Computed values

Formula	Space group	System	Functional	Remark	Result
zinc-blende BeSe	F-43m	+3% biaxial strain in the (001) plane	GFN1-xTB (tight binding)	-	cell volume per atom 18 Å³ per atom
BaLa	P-6m2	-	DFT (PBEsol)	-	cell volume per atom 42 Å³ per atom
Cs3SO4H	P-43m	-	DFT (PBEsol)	-	directionally averaged hole effective mass (harmonic mean) 0.518 m_e; polycrystalline shear modulus in the Voigt-Reuss-Hill approximation 11.16 GPa; polycrystalline Young's modulus (Hill) 28.47 GPa; elastic stiffness c11 37.41 GPa; elastic stiffness c12 13.00 GPa
In₄Si₃GeO₁₄	P1, triclinic	-	r2SCAN+D3(BJ)	doubtful: the cell and its end members may not have kept one structure	mixing energy relative to In₂Si₂O₇ and In₂Ge₂O₇ in the P21/c structure 4.150 meV per atom
BeMg₃SeTeS₂	Cm, monoclinic	-	DFT (PBEsol)	-	cell volume per atom 23 Å³ per atom
LaYIr₂B₂N₂	P4mm, tetragonal	-	DFT (PBEsol)	-	electron-phonon resistivity at 300 K 33 μΩ cm
LaNi₂Sn	R-3m, rhombohedral	-	HSE12s+SOC	-	N(E) within ~0.2 eV of E_F 0.713 states/eV per atom; average Fermi velocity 4.078 10⁵ m/s
CaInBi₂	C2/m, monoclinic	-	vdW-DF-cx	-	calculated bandgap energy 0.0 eV
ordered Cu₃Sn₀.₅Ge₀.₅	P-6m2, hexagonal	-	DFT (PBEsol)	-	cell volume per atom 13 Å³ per atom
Sc₂Ga₂AlN₅	R3m, rhombohedral	-	EV93	-	directionally averaged hole effective mass (harmonic mean) 0.690 m_e
NiAu2CuSn2	Immm	+0.75% uniaxial strain along [001]	DFT (PBEsol)	-	N(E) within ~0.2 eV of E_F 0.426 states/eV per atom; ΔE vs. the undeformed cell 0.354 meV per atom; σ (uniaxial, tension positive) 0.909 GPa
Pt2Ni4AlGe5	I4/mmm	-	r2SCAN meta-GGA	-	lowest optical phonon frequency at Γ (imaginary shown as negative) -32.78 cm-1
CaAgTeI	R-3m, rhombohedral	-	DFT-LDA	-	cell volume per atom 30 Å³ per atom
In3AlP4	Pmm2	-	DFT (PBEsol)	-	lowest optical phonon frequency at Γ (imaginary shown as negative) 62.37 cm-1; average lattice thermal conductivity at 300 K 27.10 W/(m·K); mean κ_lat of the monoisotopic crystal at T = 300 K 27.19 W/(m·K)
CrMo3Ru2	R-3m	-1.2% biaxial strain in the (11-20) plane	vdW-DF2	-	cell volume per atom 16 Å³ per atom
Cu₂GaBTe₄	I-4, tetragonal	+0.5% strain applied along the [100] axis	DFT (PBEsol)	-	ΔE vs. the undeformed cell 0.114 meV per atom; σ (uniaxial, tension positive) 0.307 GPa